DFT results

Compound  Space group  System  Functional  Remark  Substitutional energy [eV]
CoCuAl2  Fm-3m  Li substituting for Cu, 1 in 8  BEEF-vdW  -  0.0
K4Re2OCl10  Fmmm  Tc substituting for Re, 1 in 4  MS1  not the ground state; doubtful: it includes the strain energy of another functional's geometry  -1.5
Ge4SSe3  P21  Sb substituting for Se (site 1 of 3), 1 in 12  optB88-vdW  doubtful: it includes the strain energy of another functional's geometry  1.7
Cu2InGaO4  Imm2  S substituting for O (site 4 of 4), 1 in 16  DFT (r2SCAN)  -  2.7
CaGa4O7  C2/c, #15  Be_Ga (site 2 of 2), 1/8 substitution  WC  doubtful: it includes the strain energy of another functional's geometry  0.8
AgHg2GaSe4  I-42m, #121  Tl_Hg, 1/8 substitution  DFT (r2SCAN)  -  0.3
Ni3Ge2  P2/c  As substituting for Ge (6-fold site), 1 in 12  r2SCAN+rVV10  -  0.3
LiIrPb2O6  R3, #146  In_Pb (site 2 of 2), 1/8 substitution  DFT-PBEsol  -  -0.8
MgSc6Ir5  C2/m  Pt substituting for Ir (site 1 of 3), 1 in 10  hybrid DFT (HSE06)  -  -0.4
In5AlP5Sb  P3m1  Si substituting for P (site 2 of 5), 1 in 15  r2SCAN+D3(BJ)  -  1.7
IrSn  P-3m1, #164  Mo_Sn, 1/18 substitution  DFT (r2SCAN)  -  1.3
Ta4GaP  P4/mcc  Al substituting for Ga, 1 in 4  DFT (r2SCAN)  -  0.2
Ba2RuFeO6  Fm-3m  Os substituting for Fe, 1 in 4  DFT (r2SCAN)  not the ground state; doubtful: it includes the strain energy of another functional's geometry  1.7
cadmium silicon phosphide  I-42d, #122  Pd_Cd, 1/10 substitution  optB88-vdW  doubtful: it includes the strain energy of another functional's geometry  0.6
Al5NAs3Sb  Cm, #8  Te_As (site 1 of 3), 1/18 substitution  BEEF-vdW  doubtful: it includes the strain energy of another functional's geometry  0.6
ZrCu2Ga  P63/mmc, #194  Hf_Zr, 1/8 substitution  DFT-PBEsol  -  0.2
alpha-silver gallium oxide  -  Sb_Ag, 1/7 substitution  DFT-PBEsol  doubtful  0.2
CN  Pnnm, #58  Ni_N, 1/24 substitution  DFT (r2SCAN)  -  4.1
Ta2Se  P4/nmm, #129  B_Se, 1/8 substitution  PET-MAD-S 1.6 (machine-learned potential)  doubtful: it includes the strain energy of another functional's geometry  1.6
NbV2  Fd-3m, #227  Mo_Nb, 1/8 substitution  MACE-MPA-0 (machine-learned potential)  -  0.1
Hf2ZrSeTe5  P3m1  Ta substituting for Hf (next to 6 Te), 1 in 8  HSE06+D3(BJ)  doubtful: it includes the strain energy of another functional's geometry  2.0
Ir3Sn7  Im-3m, #229  Pt_Ir, 1/12 substitution  SevenNet-0 (machine-learned potential)  -  -0.4
delafossite PdCoO2  R-3m  Hf substituting for Pd, 1 in 7  DFT (LDA)  doubtful: it includes the strain energy of another functional's geometry  -3.6
rutile nickel(II) fluoride  P42/mnm, #136  In_Ni, 1/8 substitution  hybrid DFT (HSE06)  doubtful: it includes the strain energy of another functional's geometry  2.4